DFT results

Ca7H12Cl2 (space group P-6) was studied in r2SCAN, where its calculated band gap equals 4.25 eV.